We ran DFT-LDA on ordered Ga₀.₇₅Al₀.₂₅Sb [Cm] and found that its V/N is 27.9 Å³/atom.